Calculated properties

At the GGA-PBEsol level, Ta3C in Cmcm (remark: doubtful: two programs disagree under PBEsol) shows a refractive index at 589 nm of 3.462, an extinction coefficient at 589 nm of 3.067 and an extinction coefficient at 193 nm of 2.574.